Calculated properties

r2SCAN+rVV10 predicts that the (110) surface of CsSn6Te8 in Immm has a surface energy of 0.31 J/m². r2SCAN+rVV10 predicts that the (10-17) surface of NaAsTe2 in R-3m has a surface energy of 0.37 J/m². DFT (r2SCAN) predicts that Na4TiO4(110) in P-1, #2 has a surface energy of 0.64 J/m². r2SCAN+rVV10 predicts that Ag2BeSnS4(110) in I-42m, #121 (remark: may be polar) has a surface energy of 0.63 J/m². DFT (r2SCAN) gives the (211) surface of antifluorite Rb2Te in Fm-3m a surface energy of 0.25 J/m². DFT (r2SCAN) gives double perovskite La2MgGeO6(01-15) a surface energy of 1.43 J/m². DFT (r2SCAN) predicts that Nb(321) in Im-3m, #229 has a surface energy of 2.42 J/m². Experimentally, Nb (Im-3m) has a mean surface energy of 2.1 J/m² (high temperature, near melting point). DFT (r2SCAN) predicts that CuCd2AlS4(31-1) in Cm, #8 has a surface energy of 0.45 J/m². DFT (r2SCAN) gives Hf2MoAl3(10-11) in P63/mmc, #194 a surface energy of 2.07 J/m². DFT (r2SCAN) predicts that the (012) surface of Ag2SO3 in P21/c has a surface energy of 0.40 J/m². DFT (r2SCAN) predicts that the (116) surface of ScPt5Al2 in I4/mmm has a surface energy of 1.81 J/m². DFT (r2SCAN) gives the (310) surface of FeCo4Ga in C2/m a surface energy of 2.09 J/m². DFT (r2SCAN) gives the (01-18) surface of Y4N3 in R-3m a surface energy of 1.10 J/m². DFT (r2SCAN) predicts that CuBe2GaSe4(102) in I-4, #82 has a surface energy of 0.49 J/m². DFT (r2SCAN) gives SrAu2O4(110) in I41/a, #88 a surface energy of 1.43 J/m². DFT (r2SCAN) predicts that Sc3SnC(110) in Pm-3m, #221 has a surface energy of 1.77 J/m². r2SCAN+rVV10 predicts that ThHg2(0001) in P63/mmc, #194 has a surface energy of 1.48 J/m². DFT-PBEsol gives the (100) surface of CaCu4In in F-43m a surface energy of 1.32 J/m². r2SCAN+rVV10 gives P2Se5(150) in P21/c, #14 a surface energy of 0.19 J/m². DFT (r2SCAN) predicts that the (110) surface of La2TiO5 in Pnma has a surface energy of 0.79 J/m². DFT (r2SCAN) predicts that ordered In0.125Ga0.875As(110) in F-43m, #216 has a surface energy of 0.68 J/m². DFT (r2SCAN) predicts that Ca11Al14O32(31-2) in C2, #5 (remark: may be polar) has a surface energy of 1.31 J/m². r2SCAN+rVV10 predicts that TlSeS(021) in C2, #5 has a surface energy of 0.30 J/m². DFT (r2SCAN) predicts that Cr5Si(010) in Cmmm, #65 has a surface energy of 1.91 J/m².